atomic I adsorbed on Ru(0001) precovered with 1.3 dmbd per nm² (1.59 nm² cell, dmbd: 2,3-dimethylbutadiene) was studied in RPBE//rev-vdW-DF2 (remark: the same calculation in rev-vdW-DF2 missed its lab check on clean surfaces), where its adsorption energy, with more negative values meaning stronger binding equals -2.80 eV. The reaction O-BCl2* + H2O → O-BCl(OH)* + HCl (co-reactant's ligand exchange; following O-H* + BCl3 → O-BCl2* + HCl; the grafted B is bonded to one O of the surface) on hydroxylated α-phase Al2O3(0001) at 15.3 bridging OH per nm² (1.37 nm² cell) was studied in HSE06-D3(BJ)//r2SCAN+rVV10, where its computed thin-slab Eg including surface states prior to reaction equals 5.98 eV, its vacuum-referenced highest occupied level of the unreacted slab equals -6.97 eV, its E_LUMO of the slab vs. vacuum (before the step) equals -0.99 eV, its computed E_gap (thin slab, incl. surface states, after reaction, any gas product removed) equals 6.04 eV, its energy of the slab's highest occupied state with respect to vacuum after reaction and desorption of any gaseous byproduct equals -7.12 eV and its energy of the slab's lowest unoccupied state relative to the vacuum level after reaction and removal of any gas-phase product equals -1.08 eV. Within r2SCAN+rVV10//rev-vdW-DF2, NH3 adsorbed on Mo(321) precovered with 2.4 (Cp) per nm² (1.67 nm² cell) (remark: the same calculation in rev-vdW-DF2 missed its lab check on clean surfaces; the layer has a lower arrangement that the search missed; the clean surface's cell may differ in width) is found to have a ΔΔE_ads vs. clean surface (positive = weaker binding) of 0.53 eV. Within r2SCAN on r2SCAN+rVV10 geometries, a surface Ta atom (bonded to 3 N, and to O and Mo of the adsorbate; level with the adsorbate-free surface's top heavy atom; one of 2 alike) beside reacted MoO2Cl2 (split into ClMo (on Ta), 2 × O (on Ta) and Cl (on Ta)) on bare θ-TaN(0001), ending in Ta (coverage 1.12 per nm²) (remark: the surface is metastable, as it has a lower form; other products may be lower) is found to have a Bader charge on Ta in the ground state of 1.22 e, a Bader charge of Ta with the core hole (hole charge included) of 0.63 e and an initial-state Ta 4f7/2 CLS range over like atoms (max − min) of 0.09 eV. Within rev-vdW-DF2, CH3O adsorbed on Ir(211) precovered with 1.6 (MeCp) per nm² (1.82 nm² cell) is found to have a Bader net charge Q_ads of -0.44 e, a ΔΦ (after minus before adsorption) of -0.10 eV and a highest harmonic vibrational frequency of the adsorbate of 2991 cm-1. Within r2SCAN on r2SCAN+rVV10 geometries, a surface O atom (bonded to Si, and to Zr of the adsorbate; level with the adsorbate-free surface's top heavy atom; one of 2 alike) beside the adsorbed product of the step O-H* + O-ZrCl3* → (O)2ZrCl2* + HCl (earlier: ZrCl4 binds at O-H and loses Cl as HCl) on α-cristobalite SiO2(101) with 4.9 single silanols per nm² (coverage 0.61 per nm²) (remark: the product may have lower forms) is found to have a Bader charge on O in the ground state of -1.43 e and a Bader charge of O with the core hole (hole charge included) of -0.82 e. An S atom (in F2S; bonded to 2 F, and to Ge of the surface) of reacted SF4 (split into F2S (on Ge) and 2 × F (on Ge)) on pristine p(2×2)-reconstructed Ge(100) with buckled dimers (coverage 0.78 per nm²) was studied in r2SCAN ΔSCF on r2SCAN+rVV10 geometries (remark: not checked against measurements; other products may be lower), where its S 2p3/2 BE shift, initial-state part (reference: S bonded to 4 F in gas-phase SF4) equals -2.14 eV. Within optB88-vdW//rev-vdW-DF2, atomic I adsorbed on Ni/Si-terminated NiSi(111) precovered with 0.6 iPr-dad per nm² (1.54 nm² cell, iPr-dad: 1,4-diisopropyl-1,4-diazabutadiene) (remark: the same calculation in rev-vdW-DF2 missed its lab check on clean surfaces) is found to have an adsorption energy, with more negative values meaning stronger binding of -2.91 eV. Within RPBE//r2SCAN+rVV10, the reaction Ti(CF3COO)3* + CF3COOH(g) → Ti(CF3COO)4* + H* (on O) at a top Ti atom (originally bonded to 5 O) on clean anatase TiO2 (101) slab (1.55 nm² cell) (remark: not checked against measurements; a state may be metastable; the last uptake includes an O atom's return to its site) is found to have a reaction energy for uptake of the ligand of -1.04 eV. The Zn(Ga)–N(O) complex in beta-Ga2O3 in #12 (charge +3, spin 1/2, on the Ga site with 4 O at a mean 1.84 Å and the O site with 3 Ga at a mean 1.91 Å, about Cs symmetry, nucleus: N with 2 O at 1.36 Å, part of the defect and with the most spin) was studied in r2SCAN on HSE06 geometries (remark: in a test radical the isotropic part was over 25% off the all-electron value), where its isotropic part of the nitrogen-14 hyperfine tensor equals 56.7 MHz and its ¹⁴N dipolar HFCC A_dip (A∥ = A_iso + 2A_dip) equals 40.4 MHz. the reaction BH2* → BH* + H* on Pt(111) was studied in r2SCAN+rVV10//rev-vdW-DF2 (remark: the same calculation in rev-vdW-DF2 missed its lab check; no saddle was found on the path), where its ΔE_max of the proposed path vs. adsorbed reactant equals 0.00 eV. An ordered monolayer of the phosphonic acid C2H7O3P (R-PO(OH)2 → RPO3H* + ½ H2, R = ethyl) on clean aluminum (111) surface (4.84 molecules per nm², 1 per cell) was studied in optB88-vdW on rev-vdW-DF2 geometries (remark: this kind of calculation missed its lab check; such changes were mostly too negative; noisy by about 0.05 eV; a thicker slab binds a little more weakly), where its Φ_coated − Φ_uncoated equals -2.09 eV. Within DFT-HSE06, Ni(Sn) in rutile SnO2 (net spin 0 μB at charge 0 and 1 μB at charge -1, in a metastable form at charge -1) (remark: such barriers missed their lab check, and real ones can be far lower) is found to have a Marcus barrier for electron capture in charge state 0 of 0.12 eV, a classical h⁺ capture barrier (CCD curve crossing, q_initial = -1) of 0.07 eV and a Marcus hole-capture barrier, q = -1 of 0.05 eV. Within PBE0-D3(BJ)/SMD//B3LYP-D4, the aqueous cleavage of the Si-C bond of SiF3-C≡CH (a cluster model of a low-k film, as made or after a plasma) by acid hydrolysis with H3O⁺ (3 further explicit waters, etchant at 1 mol/L, an alternative to the lowest path found, associative path) (remark: this method missed its lab check; probably too high, as the hydronium must stay beside the bond) is found to have a Gibbs free energy barrier at 25 °C (largest rise from the reactants or any preceding minimum) of 128.2 kJ mol⁻¹. Within r2SCAN+rVV10 on rescaled PBEsol geometries, a large monolayer-high island on the (100) surface of Ni in #225 (unreconstructed, Wulff shape at 0 K from the step along [010] and the step along [011]) (remark: this method missed its lab check) is found to have a ratio of maximum to minimum island width of 1.41, a proportion of the island's total edge length in steps running along [010] of 0.0 % and a proportion of the island's total edge length in steps running along [011] of 100 %. Within LC-ωPBE-D3(BJ)/SMD//B3LYP-D4, the reaction of H3PO4 with Cd(OH)(H2O)2–TeH (model compound for CdTe) that cleaves the Cd–Te linkage in aqueous solution (3 further explicit waters, etchant at 1 mol/L, a path on which the metal first binds the new group) (remark: this method missed its lab check; a structure keeps a stray imaginary mode; includes the metal's uptake of water; the metal may hold too few waters) is found to have a complexation free energy at 25 °C (reactant complex minus separated reactants) of -44.7 kJ mol⁻¹, a Gibbs free energy of the first transition state (Cd-O bond formation) relative to the separated reactants at 25 °C of -37.1 kJ mol⁻¹, a ΔG(INT) relative to isolated reactants (bond unbroken, new metal-bound group other than H₂O, T = 25 °C) of -59.0 kJ mol⁻¹, a Gibbs energy of the second transition state relative to the separated reactants, Cd–O forms and Cd–Te breaks, 25 °C of -2.9 kJ mol⁻¹ and a product-complex free energy at 25 °C, referenced to the free reactants of -9.8 kJ mol⁻¹. A free-standing [100] NW (diameter 0.6 nm) of CoSi2 in #225 (12 atoms per repeat, as Co4Si8, 300 K, current along the wire) was studied in DFT-r2SCAN (remark: not checked against measurements; partly reconstructed from the ideal cut; magnetic here, unlike the bulk, perhaps spuriously; another spin state competes; another spin state is nearly tied, and may conduct very differently), where its G_ball (ΔEF = -0.2 eV) equals 1.10 G₀, its G_ball (ΔEF = -0.1 eV) equals 0.441 G₀ and its G_ball (ΔEF = +0.1 eV) equals 0.327 G₀. The band of the antisymmetric C-H stretch of CH3 bonded to Sn (6 modes per cell) at the reacting site before the step O-SnMe3* + H2O → O-SnMe2(OH)* + CH4 (earlier: SnMe4 binds at O-H and loses Me as CH4) on amorphous InGaZnO4 with 6.9 OH/nm² (1.2 nm² cell) was studied in DFT-PBEsol (remark: not checked against measurements; one small patch, and a learned potential made the glass), where its out-of-plane IR intensity per cell equals 2.5 km/mol. The bound Cl–vacancy pair, with the vacancy on the C site, in Ti2CN in #141 (Cl next to 6 Ti and 5 N and 7 C, one N atom moved from its own site to a site of C, including the vacancy's formation, Cl taken from HCl with release of H2, removed C referred to the pure element) was studied in r2SCAN+rVV10 on rescaled r2SCAN geometries (remark: not checked against measurements), where its energy of solution ΔE_sol (ZPE not included) equals 2.60 eV and its energy of solution corrected for zero-point vibrations using r2SCAN frequencies equals 2.62 eV. Within rev-vdW-DF2//r2SCAN+rVV10, the reaction SiH2* → SiH* + H* (further dissociation; following SiH4 → SiH3* + H* and then SiH3* → SiH2* + H*; the grafted Si is bonded to three Co of the surface) on pristine Co(0001) surface (0.84 nm² cell) (remark: not checked against measurements) is found to have an energy change of the reaction of -0.20 eV. An O atom (bonded to 2 Ga and 1 Zn; 3.40 Å from the defect) at interstitial H (charge -1; as a hydroxyl; nearest metals Ga at 2.5 Å, In at 2.6 Å, In at 2.7 Å, In at 3.0 Å and In at 3.2 Å) in a-In–Ga–Zn–O with cation ratio In:Ga:Zn = 2:3:1 was studied in DFT-r2SCAN (remark: not checked against measurements; a learned potential made the glass; it may ionize in a larger cell; metals trap two of the electrons, and in HSE06 such forms are almost never as stable as charge +1; without the cell's charged background, about 0.2 eV higher per unit of positive charge; with the core hole its sign may differ), where its initial-state ΔBE(O 1s) vs. the O mean in the defect-free film equals -0.10 eV and its initial-state O 1s core-level binding energy shift relative to the same atom in the defect-free structure equals 0.00 eV. the gas-phase abstraction AlH(CH3)2 + Br → AlH(CH2)(CH3) + HBr was studied in r2SCAN-D4//ωB97X-D3(BJ), where its ΔH_rxn at 298 K equals 28.9 kJ mol⁻¹. Within DFT-r2SCAN, an O atom (bonded to 2 Ga and 1 Zn; to 3 Ga without the defect; 3.49 Å from the defect) at interstitial H (charge +1; as a hydroxyl; nearest metals Ga at 2.4 Å, Zn at 2.5 Å, Zn at 2.5 Å, Ga at 2.6 Å and Ga at 2.8 Å) in amorphous Ga-Zn-O with Ga:Zn = 5:1 (remark: not checked against measurements; a learned potential made the glass; without the cell's charged background, about 0.2 eV higher per unit of positive charge; with the core hole its sign may differ) is found to have an initial-state ΔBE(O 1s) vs. the O mean in the defect-free film of 0.33 eV and an initial-state O 1s core-level binding energy shift relative to the same atom in the defect-free structure of 0.10 eV. Within r2SCAN on HSE06 geometries, Al on Y's site next to Al on Y's site in cubic Y2O3 in Ia-3 (charge +1, spin 1/2, on the Y site with 6 O at a mean 2.28 Å and the Y site with 6 O at a mean 2.28 Å, about C1 symmetry, nucleus: O with 1 Al at 1.85 Å and 3 Y at 2.34 to 2.38 Å, 2.48 Å from the atom with the most spin) (remark: a lower, rearranged state exists) is found to have an e²qQ/h for ¹⁷O of -1.46 MHz and an atomic spin population (Voronoi partitioning) of 0.119 electrons. Within LAK on r2SCAN geometries, an O atom (bonded to 1 In and 3 Zn; 3.72 Å from the defect) at interstitial H (charge +1; as a hydroxyl; nearest metals Zn at 2.4 Å, Zn at 2.4 Å, In at 2.6 Å, Ga at 2.7 Å and In at 2.9 Å) in amorphous In-Ga-Zn oxide (In:Ga:Zn = 5:1:6) (remark: such values missed their lab check; a learned potential made the glass) is found to have a ¹⁷O quadrupolar coupling constant C_Q of 1.29 MHz. The W(Hf)–Al(Hf) complex in HfZrO4 in #7 (polar orthorhombic phase, Hf and Zr in alternate (001) planes, charge -1, spin 1, about C1 symmetry, nucleus: O with 1 W at 2.09 Å, 2 Zr at 2.14 to 2.29 Å and 1 Hf at 2.25 Å, 2.09 Å from the atom with the most spin) was studied in DFT-HSE06, where its ¹⁷O hyperfine coupling (Axx + Ayy + Azz)/3 equals 1.36 MHz, its ¹⁷O anisotropic hfi parameter (A∥ − a)/2 equals 2.01 MHz, its atomic spin population (Voronoi partitioning) equals 0.065 electrons and its l = 1 component of the spin population in the atom's PAW sphere equals 0.014 electrons. Within LC-ωPBE, a trivalent silicon defect bonded to two Si atoms and one O atom near the interface of Al-doped HfO2/SiO2 on Si(001) (0.4 Å into the Si from interface 4, the lower (001) face of Si against SiO2, total charge 0, reaction: Si• + H2 → Si-H + H) (remark: one path at one site in one model; the released atom ends up bonded, not free; an end point may not be fully relaxed; the same calculation in HSE06 missed its lab check) is found to have a reverse reaction barrier of 0.97 eV. Within detailed balance with unit sticking on r2SCAN+rVV10//rev-vdW-DF2, adsorbed O2 on Al/Ru-terminated RuAl(110) (remark: the same calculation in rev-vdW-DF2 missed its lab check on binding energies; some starts fell apart, so it may be short-lived; the slab's lower magnetic state isn't used) is found to have a log10 of the desorption rate constant in s⁻¹ at 200 °C of -6.2, a log10 of the desorption rate constant in s⁻¹ at 300 °C of -2.2 and a log10 of the desorption rate constant in s⁻¹ at 400 °C of 0.5. the gas-phase reaction SiCl2(CH3)2 + HCl → SiCl3CH3 + CH4 was studied in transition-state theory with Eckart tunneling on ωB97M-V//ωB97X-D3(BJ) (remark: this method missed its lab check on rates), where its log₁₀ of the second-order rate constant (cm³ molecule⁻¹ s⁻¹) in the infinite-pressure limit at 100 °C equals -39.7, its log₁₀ of the second-order rate constant (cm³ molecule⁻¹ s⁻¹) in the infinite-pressure limit at 200 °C equals -34.1, its log₁₀ of the second-order rate constant (cm³ molecule⁻¹ s⁻¹) in the infinite-pressure limit at 300 °C equals -30.4 and its log₁₀ of the second-order rate constant (cm³ molecule⁻¹ s⁻¹) in the infinite-pressure limit at 400 °C equals -27.9. Within rev-vdW-DF2, HfH(NH2)F(a) → Hf(NH2)F(a) + H(a) on HfN(100)-Hf/N (remark: this method puts whole depositions too far uphill) is found to have a ΔrE for separately adsorbed species of 0.31 eV. Within PBEsol with a finer k-mesh on r2SCAN+rVV10 geometries, a HfO2(001) thin-film capacitor (monoclinic P21/c phase, Pt(110) electrodes, short-circuited) (8 cation planes thick, clamped to the polar phase's lattice, twofold axis a along the polar phase's long axis, fcc Pt strained to fit the film, abrupt single-domain model) (remark: the same calculation in HSE06 missed its lab check; the electrode is strained by up to 6.2%; an electrode reconstructed) is found to have an n-type Schottky barrier height ΦBn (mean of the two interfaces) of 1.94 eV and a valence band offset to the electrode Fermi level, averaged over both interfaces of 2.10 eV. One impact of a neutral 25 eV Ar atom on hydroxylated m-HfO2(-111) (terminal OH 2.3 nm⁻², bridging OH 2.3 nm⁻²) with 4.6 nm⁻² of OH then replaced by Cl (incident along the normal, on a line that passes 0.71 Å from Cl 1.5 Å above the top and 0.86 Å from Hf 0.8 Å below the top, slab at 0 K, at the moment of the greatest force on the projectile) was studied in r2SCAN+rVV10 on r2SCAN geometries (remark: not checked against measurements; one trajectory, not a mean), where its E_pot relative to the resting slab plus the isolated projectile equals 10.08 eV.